DFT results

LAK gives Li7Sn2 (Cmmm) (r2SCAN structure, axes c < a < b) a Sharvin conductance per unit area through the (001) plane of 0.218 ×10¹⁵ S/m², a Sharvin conductance per unit area through the (100) plane of 0.147 ×10¹⁵ S/m², a Sharvin conductance per unit area through the (010) plane of 0.0810 ×10¹⁵ S/m², a Sharvin conductance per unit area through the (110) plane of 0.131 ×10¹⁵ S/m², a Sharvin conductance per unit area through the (101) plane of 0.214 ×10¹⁵ S/m² and a Sharvin conductance per unit area through the (011) plane of 0.213 ×10¹⁵ S/m².